First-principles data

crystal, space group, functional, remark, elastic-constant Debye temperature TD [K]
Cs2H4Ni, "I4/mmm, #139", GGA-PBEsol, -, 147.2
Mo5TiV6, "Cmmm, #65", GGA-PBEsol, -, 312.5
TaNbO5, Cm, r2SCAN meta-GGA, doubtful: it relaxed to a cell whose proportions differ from the given one's by over 8%, 289.6
BaGa2Si2, "Cmcm, #63", GGA-PBEsol, -, 309.6
Mg2Pd3Sn, C2/m, GGA-PBEsol, -, 286.9
Al4O12TiZr2, "R-3, #148", SevenNet-l3i5 (machine-learned potential), -, 736.4
Br2GeI2Rb2, "I4/mmm, #139", GGA-PBEsol, -, 128.9
BaCaO4Sr2, "P4/mmm, #123", SevenNet-0 (machine-learned potential), -, 382.6
CuMo5Nb6, "Immm, #71", GGA-PBEsol, -, 388.8
AsIn3P2, "C2, #5", PET-OMAD-S (machine-learned potential), -, 269.4
CoMo5Ta6, "Immm, #71", GGA-PBEsol, -, 359.2
GaIrRuV, "F-43m, #216", GGA-PBEsol, -, 347.8
Al2MgSe2Te2, "C2, #5", PET-OMat-S+D3(BJ) (machine-learned potential), -, 223.1
NbTa4Ti2, "P-1, #2", GGA-PBEsol, -, 252.4
Cd3Zn2Te4Se, Cm, HSE06 hybrid DFT, -, 190.4
CoPdSi2Zr, "F222, #22", PET-OMat-S (machine-learned potential), -, 436.9